Computed values

According to r2SCAN+rVV10, the reaction Si-O + NH3 → Si-NH2 + H-O of one molecule with one Si-O bond in densified amorphous SiO2 (at one 1.63 Å bond picked for a low product, with the attacked Si bonded to 4 O, and the leaving O to 2 Si at an angle of 138° to the bond, in the product) (remark: the glass is a bond-switching model; other bonds change too) has a Si(attacked)–O(leaving) distance of 3.00 Å, an internuclear distance r between the attacked silicon and the nitrogen of the attacking molecule of 1.76 Å, a r(N_mol···H_transferred) of 3.41 Å and an O(leaving)–H(transferred) distance of 0.97 Å.

According to r2SCAN+rVV10, the reaction Si-O + NH3 → Si-NH2 + H-O of one molecule with one Si-O bond in Hf2Si2O5N2 in non-crystalline form (at one 1.59 Å bond picked for a low transition state, with the attacked Si bonded to 3 O and 1 N, and the leaving O to 1 Si and 1 Hf at an angle of 132° to the bond, with the molecule beside it, before it reacts) (remark: a learned potential made the glass; other bonds change too) has a Si(attacked)–O(leaving) distance of 1.59 Å, an internuclear distance r between the attacked silicon and the nitrogen of the attacking molecule of 3.63 Å, a r(N_mol···H_transferred) of 1.03 Å and an O(leaving)–H(transferred) distance of 3.50 Å.

At the r2SCAN+rVV10 level, the reaction Si-O + CH3OH → Si-OCH3 + H-O of one molecule with one Si-O bond in amorphous phosphosilicate with a 1:8 phosphorus-to-silicon atom ratio (represented by Si32P4O74) (one 1.62 Å bond taken as typical, in a 131° Si–O–Si linkage with 4 O on the attacked Si and 2 Si on the leaving-group O, reactant state with the molecule nearby) (remark: the glass is a bond-switching model) shows a Si(attacked)–O(leaving) distance of 1.62 Å, an internuclear distance r between the attacked silicon and the oxygen of the attacking molecule of 3.14 Å, a r(O_mol···H_transferred) of 0.98 Å and an O(leaving)–H(transferred) distance of 3.37 Å.

At the r2SCAN+rVV10 level, the reaction Si-O + NH3 → Si-NH2 + H-O of one molecule with one Si-O bond in CaMgSi2O6 in non-crystalline form (TS, typical Si–O bond of 1.68 Å, attacked Si: 4 O, leaving O: 2 Si, 1 Mg at 96°, 126° to the bond) (remark: a learned potential made the glass; other bonds change too) shows a Si(attacked)–O(leaving) distance of 2.88 Å, an internuclear distance r between the attacked silicon and the nitrogen of the attacking molecule of 1.76 Å, a r(N_mol···H_transferred) of 1.29 Å and an O(leaving)–H(transferred) distance of 1.17 Å.

According to r2SCAN+rVV10, the reaction Si-O + HF → Si-F + H-O of one molecule with one Si-O bond in La2Si2O7 in non-crystalline form (one 1.63 Å bond selected for a low-lying TS, attacked Si [4 O], leaving O [1 Si, 2 La], angles 94°, 133° to the bond, product) (remark: a learned potential made the glass; other bonds change too; the molecule splits at another bond first; the attacked bond doesn't fully break) has a Si(attacked)–O(leaving) distance of 1.73 Å, an internuclear distance r between the attacked silicon and the fluorine of the attacking molecule of 1.82 Å, a r(F_mol···H_transferred) of 2.17 Å and an O(leaving)–H(transferred) distance of 0.98 Å.

At the r2SCAN+rVV10 level, the reaction Si-O + H2 → Si-H + H-O of one molecule with one Si-O bond in ZrSiO4 in non-crystalline form (one 1.61 Å Si–O bond chosen for a low transition state, attacked Si bonded to 4 O, leaving O bonded to 1 Si and 1 Zr at 126° to the bond, with the molecule alongside before reaction) (remark: a learned potential made the glass) shows a Si(attacked)–O(leaving) distance of 1.61 Å, a Si···H separation of the attacked centre and the guest molecule's attacking atom of 3.81 Å, a distance between the molecule's attacking and transferred hydrogen atoms of 0.75 Å and an O(leaving)–H(transferred) distance of 2.25 Å.